Simulation summary

We ran DFT (r2SCAN) on the Co<sub>i</sub> defect in ordered NiGe<sub>0.5</sub>Si<sub>0.5</sub> (space group P2<sub>1</sub>/m) (remark: with one Ni atom pushed out of its site, with the framework broken) and found that its E<sub>b</sub> of one added Co atom is -0.77 eV. When the Co<sub>i</sub> defect in GdGaO<sub>3</sub> (space group Pnma) is calculated with DFT (r2SCAN) (remark: with the framework broken), the E<sub>b</sub> of one added Co atom is -5.02 eV.